Formula & Symmetry & Theory & Re(ε) at 633 nm & ε$_{2}$ at 633 nm \\
\hline
intermetallic Ag$_{8}$Al$_{3}$ & C2/m & DFT (r2SCAN) & -13 & 12 \\
intermetallic Ba$_{2}$Pt$_{4}$Sn$_{3}$Bi & P-4m2 & DFT (r2SCAN) & -8.9 & 15 \\
C$_{20}$H$_{20}$AsF$_{6}$O$_{4}$S$_{12}$ & P-1 & r2SCAN+rVV10 & 3.4 & 0.11 \\
niobium molybdenum ruthenium boride Nb$_{2}$MoRu$_{5}$B$_{2}$ & P4/mbm & DFT (r2SCAN) & 26 & 33 \\
yttrium iridium silicide Y$_{2}$IrSi & P2$_{1}$/m & DFT (r2SCAN) & -3.3 & 13 \\
MgCo2Al & P4/mmm & DFT (r2SCAN) & -2.2 & 25 \\
Zr3InN & C2/m & DFT (r2SCAN) & 3.7 & 21 \\
intermetallic Sc$_{5}$ZrAu$_{4}$ & P4/mmm & DFT (r2SCAN) & -4.2 & 9.0 \\
intermetallic LaScAl$_{2}$ & P4/mmm & DFT (r2SCAN) & -4.7 & 27 \\
intermetallic Ca$_{3}$Au$_{4}$Zn$_{2}$In$_{2}$ & P-3m1 & DFT (r2SCAN) & -7.2 & 16 \\
cubic antiperovskite Mn3AgN & - & DFT (r2SCAN) & 7.3 & 18 \\
Ag5MgS4 & Immm & DFT (r2SCAN) & 5.8 & 1.7 \\
intermetallic Y$_{3}$Mg$_{11}$ & Immm & DFT (r2SCAN) & -5.0 & 18 \\
intermetallic GaAl$_{4}$ & R-3m & DFT (r2SCAN) & -58 & 29 \\
AcRhPO & P4/nmm & DFT (r2SCAN) & 11 & 5.0 \\
AgCuHgSnS$_{4}$ & I-4 & DFT (r2SCAN) & 6.4 & 5.3 \\
intermetallic Ag$_{5}$ZnGa$_{2}$ & Immm & DFT (r2SCAN) & -20 & 18 \\
Zr$_{3}$NiPdAuAl$_{3}$ & P-6 & DFT (r2SCAN) & 0.64 & 22 \\
silver gold selenide AgAuSe$_{2}$ & P2$_{1}$/c & DFT (r2SCAN) & 3.1 & 12 \\
terbium iridium germanide TbIrGe$_{2}$ & Immm & DFT (r2SCAN) & 7.8 & 14 \\
intermetallic Ag$_{12}$InAl$_{3}$ & P4/mmm & DFT (r2SCAN) & -18 & 12 \\
Zr8Rh3Ag & P4/mmm & DFT (r2SCAN) & 0.48 & 27 \\
lanthanum tin sulfide LaSnS & P4/nmm & r2SCAN+rVV10 & 3.3 & 4.8 \\
intermetallic V$_{3}$Mn$_{2}$Fe & P4/mmm & DFT (r2SCAN) & 7.6 & 20 \\